First-principles data

crystal  system  functional  remark  result
InGaZnO4 (amorphous)  O atom (neighbours Ga at 1.84 Å (which has 4 O), Ga at 1.97 Å (5 O), In at 2.28 Å (5 O), In at 2.45 Å (6 O); 2.19 Å from the defect) at an O vacancy (charge +1; the missing O was bonded to 1 In, 1 Ga and 1 Zn; nearest metals In at 1.9 Å, Zn at 2.1 Å, Ga at 2.3 Å, In at 3.0 Å and In at 3.4 Å)  HSE06 on r2SCAN geometries  a learned potential made the glass; it may ionize in a larger cell; this form is never the stable one in HSE06  local s spin magnetization inside the PAW sphere 0.014 electrons; p component of the local spin magnetization in the PAW sphere 0.063 electrons
a-In–Ga–Zn–O with cation ratio In:Ga:Zn = 1:2:1  In atom (neighbours O at 2.09, 2.12, 2.16, 2.18, 2.19 and 2.21 Å; nearest metal Ga at 2.92 Å; 3.28 Å from the defect) at interstitial H (charge 0; as H on metal; nearest metals Zn at 1.8 Å, Ga at 2.2 Å, In at 3.2 Å, In at 3.3 Å and Ga at 3.3 Å)  LAK on r2SCAN geometries  a learned potential made the glass; the structure isn't a minimum in HSE06; this form is never the stable one in HSE06  local s spin magnetization inside the PAW sphere -0.002 electrons; p component of the local spin magnetization in the PAW sphere -0.002 electrons; d-orbital spin population in the atom's PAW sphere 0.000 electrons
amorphous Ga-Zn oxide (Ga:Zn = 1:5)  Ga atom (neighbours O at 1.83, 1.83 and 1.87 Å; nearest metal Zn at 2.80 Å; 1.69 Å from the defect) with the most spin in its sphere at an O vacancy (charge +1; the missing O was bonded to 1 Ga and 3 Zn; nearest metals Ga at 1.7 Å, Zn at 1.8 Å, Zn at 2.8 Å, Zn at 2.8 Å and Zn at 3.1 Å)  r²SCAN  a learned potential made the glass; this form is never the stable one in HSE06  local s spin magnetization inside the PAW sphere 0.071 electrons; p component of the local spin magnetization in the PAW sphere 0.094 electrons; d-orbital spin population in the atom's PAW sphere 0.013 electrons
a-GaZnO (Ga:Zn = 1:1)  Zn atom (neighbours O at 1.91, 1.94, 1.98 and 2.00 Å; nearest metal Zn at 2.92 Å; 4.99 Å from the defect) at an O vacancy (charge +1; the missing O was bonded to 2 Ga and 1 Zn; nearest metals Ga at 1.8 Å, Zn at 2.2 Å, Ga at 2.9 Å, Zn at 2.9 Å and Ga at 3.2 Å)  HSE06 on r2SCAN geometries  a learned potential made the glass; this form is never the stable one in HSE06  local s spin magnetization inside the PAW sphere 0.003 electrons; p component of the local spin magnetization in the PAW sphere 0.003 electrons; d-orbital spin population in the atom's PAW sphere 0.002 electrons
a-GaZnO (Ga:Zn = 1:2)  O atom (neighbours Zn at 1.93 Å (which has 3 O), Zn at 1.93 Å (4 O), Zn at 1.99 Å (4 O), Zn at 2.27 Å (4 O); 2.51 Å from the defect) at interstitial H (charge 0; as H on metal; nearest metals Zn at 1.7 Å, Zn at 1.9 Å, Ga at 2.9 Å, Zn at 3.6 Å and Ga at 3.7 Å)  HSE06 on r2SCAN geometries  a learned potential made the glass; the structure isn't a minimum in HSE06; this form is never the stable one in HSE06  local s spin magnetization inside the PAW sphere 0.005 electrons; p component of the local spin magnetization in the PAW sphere 0.128 electrons
a-GaZnO (Ga:Zn = 5:1)  Zn atom (neighbours O at 2.01, 2.04, 2.05, 2.06 and 2.12 Å; nearest metal Ga at 2.93 Å; 5.01 Å from the defect) at an O vacancy (charge +1; the missing O was bonded to 2 Ga and 1 Zn; nearest metals Ga at 1.8 Å, Zn at 2.0 Å, Ga at 2.7 Å, Ga at 3.2 Å and Ga at 3.7 Å)  LAK on r2SCAN geometries  a learned potential made the glass; this form is never the stable one in HSE06  local s spin magnetization inside the PAW sphere 0.002 electrons; p component of the local spin magnetization in the PAW sphere 0.002 electrons; d-orbital spin population in the atom's PAW sphere 0.001 electrons
a-In–Ga–Zn–O with cation ratio In:Ga:Zn = 4:1:1  In atom (neighbours O at 2.06, 2.11, 2.16, 2.16 and 2.32 Å; nearest metal In at 3.08 Å; 2.2 Å from the defect) at an O vacancy (charge +1; the missing O was bonded to 3 In and 1 Zn; nearest metals In at 2.2 Å, In at 2.3 Å, Zn at 2.6 Å, In at 2.6 Å and Ga at 3.3 Å)  r²SCAN  a learned potential made the glass; it may ionize in a larger cell; this form is never the stable one in HSE06  local s spin magnetization inside the PAW sphere 0.022 electrons; p component of the local spin magnetization in the PAW sphere 0.016 electrons; d-orbital spin population in the atom's PAW sphere 0.006 electrons
amorphous In-Ga-Zn oxide (In:Ga:Zn = 2:1:2)  In atom (neighbours O at 2.13, 2.16, 2.19, 2.25, 2.26 and 2.38 Å; nearest metal Zn at 3.10 Å; 4.49 Å from the defect) at an O vacancy (charge +1; the missing O was bonded to 2 In, 1 Ga and 1 Zn; nearest metals Ga at 1.8 Å, Zn at 1.9 Å, In at 2.7 Å, In at 2.8 Å and Zn at 3.3 Å)  HSE06 on r2SCAN geometries  a learned potential made the glass; this form is never the stable one in HSE06  local s spin magnetization inside the PAW sphere 0.003 electrons; p component of the local spin magnetization in the PAW sphere 0.001 electrons; d-orbital spin population in the atom's PAW sphere 0.000 electrons
Ga2O3 (amorphous)  Ga atom (neighbours O at 1.87, 1.91 and 1.92 Å; H at 2.16 Å; nearest metal Ga at 2.81 Å; 1.84 Å from the defect) with the most spin in its sphere at an O vacancy holding one H (charge 0; as H on metal; the missing O was bonded to 3 Ga; nearest metals Ga at 1.8 Å, Ga at 1.9 Å, Ga at 2.1 Å, Ga at 3.1 Å and Ga at 3.3 Å)  HSE06 on r2SCAN geometries  a learned potential made the glass; this form is never the stable one in HSE06  local s spin magnetization inside the PAW sphere 0.122 electrons; p component of the local spin magnetization in the PAW sphere 0.087 electrons; d-orbital spin population in the atom's PAW sphere 0.005 electrons
amorphous In-Ga-Zn oxide (In:Ga:Zn = 1:3:2)  O atom (neighbours Ga at 1.85 Å (which has 4 O), Ga at 1.96 Å (5 O), In at 2.17 Å (4 O); 3.23 Å from the defect) at an O vacancy (charge +1; the missing O was bonded to 2 In and 2 Zn; nearest metals In at 2.0 Å, Zn at 2.1 Å, Zn at 2.3 Å, In at 2.8 Å and Zn at 3.2 Å)  r²SCAN  a learned potential made the glass; this form is never the stable one in HSE06  local s spin magnetization inside the PAW sphere 0.007 electrons; p component of the local spin magnetization in the PAW sphere 0.083 electrons
a-In–Ga–Zn–O with cation ratio In:Ga:Zn = 1:3:6  Zn atom (neighbours O at 1.92, 1.95 and 2.00 Å; nearest metal Zn at 2.93 Å; 1.85 Å from the defect) at an O vacancy (charge +1; the missing O was bonded to 1 Ga and 3 Zn; nearest metals Ga at 1.8 Å, Zn at 1.9 Å, Zn at 2.1 Å, Zn at 2.6 Å and Zn at 3.3 Å)  HSE06 on r2SCAN geometries  a learned potential made the glass; this form is never the stable one in HSE06  local s spin magnetization inside the PAW sphere 0.032 electrons; p component of the local spin magnetization in the PAW sphere 0.039 electrons; d-orbital spin population in the atom's PAW sphere 0.009 electrons
amorphous In-Ga-Zn oxide (In:Ga:Zn = 2:1:1)  In atom (neighbours O at 2.09, 2.14, 2.16, 2.17, 2.25 and 2.30 Å; nearest metal Zn at 2.91 Å; 4.92 Å from the defect) at an O vacancy (charge +1; the missing O was bonded to 2 In and 1 Ga; nearest metals In at 2.0 Å, In at 2.1 Å, Ga at 2.8 Å, Zn at 3.7 Å and Ga at 3.8 Å)  LAK on r2SCAN geometries  a learned potential made the glass; this form is never the stable one in HSE06  local s spin magnetization inside the PAW sphere 0.001 electrons; p component of the local spin magnetization in the PAW sphere 0.000 electrons; d-orbital spin population in the atom's PAW sphere 0.000 electrons
a-InGaO (In:Ga = 1:2)  Ga atom (neighbours O at 1.79, 1.84 and 1.91 Å; nearest metal Ga at 2.85 Å; 1.88 Å from the defect) with the most spin in its sphere at an O vacancy (charge +1; the missing O was bonded to 2 Ga; nearest metals Ga at 1.7 Å, Ga at 1.9 Å, Ga at 2.6 Å, In at 3.3 Å and In at 3.6 Å)  r²SCAN  a learned potential made the glass; this form is never the stable one in HSE06  local s spin magnetization inside the PAW sphere 0.061 electrons; p component of the local spin magnetization in the PAW sphere 0.094 electrons; d-orbital spin population in the atom's PAW sphere 0.011 electrons
a-GaZnO (Ga:Zn = 2:1)  Ga atom (neighbours O at 1.91, 1.91, 1.95, 1.98 and 2.04 Å; H at 1.91 Å; nearest metal Ga at 2.79 Å; 1.91 Å from the defect) at interstitial H (charge 0; as H on metal; nearest metals Zn at 1.7 Å, Ga at 1.9 Å, Ga at 2.6 Å, Zn at 2.8 Å and Ga at 3.4 Å)  LAK on r2SCAN geometries  a learned potential made the glass; the structure isn't a minimum in HSE06; this form is never the stable one in HSE06  local s spin magnetization inside the PAW sphere -0.006 electrons; p component of the local spin magnetization in the PAW sphere 0.000 electrons; d-orbital spin population in the atom's PAW sphere 0.018 electrons
a-InZnO (In:Zn = 1:2)  O atom (neighbours Zn at 1.94 Å (which has 4 O), Zn at 1.94 Å (4 O), Zn at 1.99 Å (4 O), In at 2.35 Å (6 O); 2.37 Å from the defect) with the most spin in its sphere at interstitial H (charge 0; as H on metal; nearest metals Zn at 1.8 Å, Zn at 2.0 Å, In at 2.2 Å, Zn at 3.1 Å and Zn at 3.1 Å)  LAK on r2SCAN geometries  a learned potential made the glass; the structure isn't a minimum in HSE06; this form is never the stable one in HSE06  local s spin magnetization inside the PAW sphere 0.005 electrons; p component of the local spin magnetization in the PAW sphere 0.181 electrons
a-In–Ga–Zn–O with cation ratio In:Ga:Zn = 2:1:3  O atom (neighbours Ga at 1.86 Å (which has 3 O), Zn at 1.97 Å (4 O), In at 2.15 Å (5 O); 2.86 Å from the defect) at an O vacancy (charge +1; the missing O was bonded to 1 Ga and 2 Zn; nearest metals Ga at 1.7 Å, Zn at 2.0 Å, Zn at 2.1 Å, Zn at 3.0 Å and Ga at 3.5 Å)  r²SCAN  a learned potential made the glass; this form is never the stable one in HSE06  local s spin magnetization inside the PAW sphere 0.004 electrons; p component of the local spin magnetization in the PAW sphere 0.050 electrons